Simulation summary

Formula & Space group & Case & Theory & Result \\
\hline
ordered CdSe$_{0.625}$Te$_{0.375}$ & Pm, #6 & neutral Te-on-Se antisite (site 2 of 5), 32-atom cell & HSE & calculated largest E$_g$ near the Fermi energy 1.234 eV; calculated E$_{LUMO}$ − E$_{HOMO}$ 1.234 eV \\
Pt$_7$PdGe$_2$Si$_6$ & Pm, #6 & - & HISS & density of states within about 0.4 eV of the Fermi energy 0.199 states/eV per atom \\